Simulation summary

1. SrLu2S4 in Fd-3m: DFT (r2SCAN) (remark: doubtful) hole mass (harmonic mean over directions) 1.071 m_e
2. Na₂Be₂SbAs in P6̄m2, #187, superlattice with 1/1 periodicity: DFT-PBEsol hole mass (harmonic mean over directions) 0.304 m_e, shear modulus (Hill average) 29.11 GPa, Young's modulus (Hill average) 70.47 GPa, highest zone-centre vibration of the computed cell 616.3 cm⁻¹, Poisson's ratio (Hill average) 0.210, longitudinal speed of sound in a polycrystal 4.763 km/s
3. K₃TaTe₄ in I4̄3m, #217: DFT (r2SCAN) hole mass (harmonic mean over directions) 0.712 m_e
4. ZnCd3Sb8 in P1: PBEsol+D3(BJ) hole mass (harmonic mean over directions) 0.325 m_e
5. Na₂LaBiS₄ in P2/m, #10: DFT (LDA) hole mass (harmonic mean over directions) 0.471 m_e
6. RbCsPdC2 in P3m1: DFT (r2SCAN) (remark: doubtful) hole mass (harmonic mean over directions) 0.611 m_e
7. Ba₃SSe₂ in Immm, #71: DFT-PBEsol hole mass (harmonic mean over directions) 0.491 m_e, shear modulus (Hill average) 23.76 GPa, Young's modulus (Hill average) 60.01 GPa, Poisson's ratio (Hill average) 0.263, longitudinal speed of sound in a polycrystal 3.881 km/s
8. Na2ZnGeSeS3 in Cm: MS-B86bl hole mass (harmonic mean over directions) 1.091 m_e